{"compound": "NbAuAl2", "space_group": "P4/mmm", "system": "-1% (100) biaxial strain", "method": "HSE06", "density of states within about 0.2 eV of the Fermi level [states/eV per atom]": 0.226, "mean Fermi velocity [10⁵ m/s]": 6.602, "energy relative to the unstrained cell [meV/atom]": 2.568, "mean in-plane stress, positive in tension [GPa]": -2.647}
{"compound": "MgZnGa", "space_group": "P63/mmc", "method": "AM05", "density of states within about 0.2 eV of the Fermi level [states/eV per atom]": 0.310}
{"compound": "WPt5", "space_group": "P-62m", "system": "P = 1.5 GPa", "method": "OFR2", "density of states within about 0.2 eV of the Fermi level [states/eV per atom]": 1.071}
{"compound": "Ti3Pt4", "space_group": "I4/mmm", "method": "r2SCAN", "density of states within about 0.2 eV of the Fermi level [states/eV per atom]": 0.705}
{"compound": "MoWAl", "space_group": "Fmm2", "method": "HSE06", "density of states within about 0.2 eV of the Fermi level [states/eV per atom]": 0.566}
{"compound": "MgY2ScC", "space_group": "P4/mmm", "method": "OFR2", "density of states within about 0.2 eV of the Fermi level [states/eV per atom]": 1.034}
{"compound": "Ti6O", "space_group": "P-31m", "system": "ε_[0001] = +3.6%, uniaxial", "method": "PBEsol", "density of states within about 0.2 eV of the Fermi level [states/eV per atom]": 0.832, "energy relative to the unstrained cell [meV/atom]": 13.69, "uniaxial stress, positive in tension [GPa]": 7.905}
{"compound": "YHf2N3", "space_group": "P-3m1", "system": "+2% uniaxial strain along [0001]", "method": "WC", "density of states within about 0.2 eV of the Fermi level [states/eV per atom]": 0.263}
{"compound": "HfWGe2Si2", "space_group": "P4mm", "system": "on the lattice of NbWGe2Si2", "method": "revTPSS", "density of states within about 0.2 eV of the Fermi level [states/eV per atom]": 0.285}
{"compound": "Sc2AgZn", "space_group": "Cmcm", "method": "N12", "density of states within about 0.2 eV of the Fermi level [states/eV per atom]": 0.889}
{"compound": "In3Te4", "space_group": "R-3m", "system": "ε_[1-100] = +1.5%, uniaxial", "method": "BEEF-vdW", "density of states within about 0.2 eV of the Fermi level [states/eV per atom]": 0.250, "energy relative to the unstrained cell [meV/atom]": 1.017, "uniaxial stress, positive in tension [GPa]": 0.621}
{"compound": "Ti3In", "space_group": "Pm-3m", "method": "WC", "density of states within about 0.2 eV of the Fermi level [states/eV per atom]": 1.088}